compound, space group, functional, result
I6KTlU, P-31c, r2SCAN+U, volume 49.8 Å³/atom
AgGaSnTe4, I-4, r2SCAN+rVV10, occupied Sn 5s band centre relative to the VBM -8.01 eV; number of electrons in occupied 5p states per Sn atom 2.3; number of electrons in occupied 5s states per Te atom 1.8; occupied Te 5s band centre relative to the VBM -11.03 eV; number of electrons in occupied 5p states per Te atom 4.3; occupied Te 5p band centre relative to the VBM -2.46 eV
BiInSn, F-43m, r2SCAN+rVV10, volume 33.0 Å³/atom
Ge2IrRhY2, Pmc21, r²SCAN, volume 18.7 Å³/atom